DFT results

ZnEt2 adsorbed on bare rutile TiO2(110), adsorbed without dissociation, 0.87/nm² by r2SCAN+rVV10 (remark: at best metastable, as a reacted form is lower in r2SCAN+rVV10) → minimum Zn-O distance between adsorbate Zn and surface O 2.26 angstrom, largest Zn-C bond length change upon adsorption 0.042 angstrom, largest C-H bond length change upon adsorption 0.013 angstrom